Calculated properties

cubic Rb₂SeCl₆ (Fm-3m) was studied in vdW-DF-C09, where its Voigt–Reuss–Hill shear modulus equals 11.61 GPa, its modulus of elasticity (Hill average) equals 29.30 GPa, its single-crystal elastic constant C11 equals 31.35 GPa, its single-crystal elastic constant C12 equals 15.11 GPa and its single-crystal elastic constant C44 equals 14.75 GPa.

Within GGA-PBEsol, rhombohedral Ti₂Si₅C₅Sn₂ (R3m) is found to have a formation enthalpy of 0.40 eV/atom.

Within r²SCAN, monoclinic Pb₃ZrTi₂O₉ (Pm) (+2.4% uniaxial deformation along [001], cell otherwise fixed) is found to have an average nearest-neighbor distance of 2.023 Å, a smallest first-neighbour distance of zirconium of 2.004 Å and a longest Zr–X distance (X = first-shell neighbor) of 2.309 Å.

hexagonal SrCo₂Al₉ (P6/mmm) was studied in PET-OMat-S (machine-learned potential), where its volume equals 17.7 Å3/atom.